First-principles data

a-InGaZnO<sub>4</sub> obtained at a quenching rate of 270 K ps⁻¹, In atom (bonded to 5 O; 3.19 Å from the defect) at interstitial H (charge -1; as a hydroxyl; nearest metals Zn at 2.5 Å, In at 2.5 Å, In at 2.7 Å, Zn at 2.7 Å and Zn at 2.8 Å)
functional: HSE06 on r2SCAN geometries
remark: such values missed their lab check, which had only other elements; a learned potential made the glass; the structure isn't a minimum in HSE06; it may ionize in a larger cell; metals trap two of the electrons, and in HSE06 such forms are almost never as stable as charge +1; includes a lasting rearrangement of the glass
nuclear quadrupole interaction constant C_Q(¹¹⁵In): 307 MHz

amorphous In-Ga-O with In:Ga = 3:1, In atom (bonded to 6 O at 2.04 to 2.29 Å), defect-free, quenched sample 1
functional: r²SCAN
remark: such values missed their lab check, which had only other elements; a learned potential made the glass
nuclear quadrupole interaction constant C_Q(¹¹⁵In): -209 MHz
η<sub>Q</sub>: 0.34